magnesite (MgCO3), +0.8% isotropic strain within the (10-10) plane by PET-MAD-S 1.6 (machine-learned potential) => energy relative to the unstrained cell 0.837 meV/atom, mean in-plane stress, positive in tension 1.757 GPa
cristobalite-type BPO4 in I-4, +1.5% isotropic strain within the (100) plane by optB88-vdW => energy relative to the unstrained cell 2.998 meV/atom, mean in-plane stress, positive in tension 3.023 GPa